First-principles data

compound, system, functional, remark, surface stress along the cell's 5.08 Å edge (positive if tensile) [N/m], surface stress perpendicular to the cell's 5.08 Å edge (positive if tensile) [N/m], magnitude of the shear surface stress along the cell's 5.08 Å edge [N/m]
free-standing (110) slab of polar orthorhombic (Pca21) ZrO2 with 8 cation layers, "[001] polar axis, nitrogen replacing surface oxygen, 1 × (2 N for 3 O) per face per 37 Å²", r²SCAN+rVV10, not checked against measurements, -3.13, 3.31, 0.01